Simulation summary

## Te<sub>2</sub>Cl (ditellurium chloride) [Cmcm, no. 63]
an independent-particle absorption spectrum (r²SCAN+D4, shifted to HSE06's gap) results
remark: by direct transitions alone, 0.11 eV above the indirect gap
photon energy at which the absorption coefficient reaches 1 μm⁻¹: 0.55 eV